1. face-centered cubic molybdenum: rSCAN mean density of states in a window of roughly ±0.2 eV centred on EF 1.169 states/eV per atom, avg. Fermi velocity vF 5.731 10⁵ m/s
2. CdSn2CuO4 (space group Pmm2), pressure: 6 GPa: LDA mean density of states in a window of roughly ±0.2 eV centred on EF 0.437 states/eV per atom
3. Ta3Al5 (space group Pmmm), +1.2% (010) biaxial strain: GGA-PBE mean density of states in a window of roughly ±0.2 eV centred on EF 0.483 states/eV per atom, E_strain 2.951 meV/atom, average in-plane normal stress (+ tensile, − compressive) 2.428 GPa
4. Hf2ZrCN (space group R3m), -1.5% biaxial strain in the (0001) plane: GGA-PBEsol mean density of states in a window of roughly ±0.2 eV centred on EF 0.687 states/eV per atom, E_strain 7.223 meV/atom, average in-plane normal stress (+ tensile, − compressive) -5.570 GPa
5. In4GaPAs4 (space group I4mm), under uniaxial strain of -3% in the [100] direction: GGA-PBE mean density of states in a window of roughly ±0.2 eV centred on EF 0.539 states/eV per atom, E_strain 3.834 meV/atom, uniaxial tensile stress (negative in compression) -1.868 GPa
6. GaTaSe4 (space group Cmmm), same cell size and shape as CrTaSe4: r²SCAN+rVV10 mean density of states in a window of roughly ±0.2 eV centred on EF 0.188 states/eV per atom
7. MoB2 (molybdenum diboride) (space group P63/mmc), ε_biax = +4.5% in the (11-20) plane, all other strains zero: GGA-PBEsol mean density of states in a window of roughly ±0.2 eV centred on EF 0.223 states/eV per atom, E_strain 84.28 meV/atom, average in-plane normal stress (+ tensile, − compressive) 29.55 GPa
8. Ba2Fe2OS2F2 (space group I4/mmm): RPBE mean density of states in a window of roughly ±0.2 eV centred on EF 0.338 states/eV per atom, degree of spin polarisation around EF -63.47 %, maximum local spin moment 3.475 μB
9. Pb2NbZrO6 (space group P4/mmm): GGA-PBE mean density of states in a window of roughly ±0.2 eV centred on EF 0.375 states/eV per atom
10. VSiC2 (space group P63mc), under uniaxial strain of -2.25% in the [1-100] direction: GGA-PBEsol mean density of states in a window of roughly ±0.2 eV centred on EF 0.496 states/eV per atom, E_strain 5.830 meV/atom, uniaxial tensile stress (negative in compression) -7.609 GPa
11. HfZr2V2N5 (space group R-3m), ε_biax = +4.5% in the (11-20) plane, all other strains zero: GGA-PBE mean density of states in a window of roughly ±0.2 eV centred on EF 0.575 states/eV per atom
12. Ga2Al2N3As (space group Pm), under uniaxial strain of +1% in the [100] direction: GGA-PBE mean density of states in a window of roughly ±0.2 eV centred on EF 0.061 states/eV per atom
13. WN (tungsten mononitride) (space group Fm-3m): r²SCAN mean density of states in a window of roughly ±0.2 eV centred on EF 0.647 states/eV per atom, avg. Fermi velocity vF 8.204 10⁵ m/s, energy relative to wurtzite 447.5 meV/atom
14. BiNiO3 (bismuth nickelate) (space group P4mm): GGA-PBEsol mean density of states in a window of roughly ±0.2 eV centred on EF 0.316 states/eV per atom
15. WReS3Te, freestanding sheet: r²SCAN+SOC mean density of states in a window of roughly ±0.2 eV centred on EF 0.500 states/eV per atom
16. CoCu (space group C2/m), +2.25% shear strain between [001] and [010]: GGA-PBE mean density of states in a window of roughly ±0.2 eV centred on EF 0.984 states/eV per atom, avg. Fermi velocity vF 2.609 10⁵ m/s, degree of spin polarisation around EF -65.45 %, maximum local spin moment 1.596 μB, E_strain 1.274 meV/atom, σ_shear 1.550 GPa
17. MAX-phase Mo2GaC, -2.4% (11-20) biaxial strain: r²SCAN mean density of states in a window of roughly ±0.2 eV centred on EF 0.523 states/eV per atom, E_strain 17.39 meV/atom, average in-plane normal stress (+ tensile, − compressive) -8.752 GPa
18. Cu4PdNiSn2 (space group Pmm2), -3% (001) biaxial strain: GGA-PBEsol mean density of states in a window of roughly ±0.2 eV centred on EF 0.375 states/eV per atom, E_strain 16.99 meV/atom, average in-plane normal stress (+ tensile, − compressive) -6.449 GPa
19. MoVSe4, freestanding sheet, same cell size and shape as MoVS4: GGA-PBEsol mean density of states in a window of roughly ±0.2 eV centred on EF 0.619 states/eV per atom
20. Al3FeCo2Ni2 (space group I4mm), +1.6% uniaxial strain along [100]: LDA mean density of states in a window of roughly ±0.2 eV centred on EF 0.676 states/eV per atom, degree of spin polarisation around EF -26.80 %, maximum local spin moment 2.628 μB
21. Y2CuO4 (space group I4/mmm): WC mean density of states in a window of roughly ±0.2 eV centred on EF 0.097 states/eV per atom
22. PdAu3Sn (space group P3m1), -2.25% biaxial strain in the (0001) plane: PW91 mean density of states in a window of roughly ±0.2 eV centred on EF 0.432 states/eV per atom
23. C54 titanium disilicide: LDA mean density of states in a window of roughly ±0.2 eV centred on EF 0.368 states/eV per atom
24. ZrTa3Si4 (space group Pmm2): GGA-PBEsol mean density of states in a window of roughly ±0.2 eV centred on EF 0.436 states/eV per atom